Calculated properties

| Compound | Space group | Functional | CBM effective mass [m_e] |
|---|---|---|---|
| Xe | P63/mmc | HSE06+D3 | 0.45 |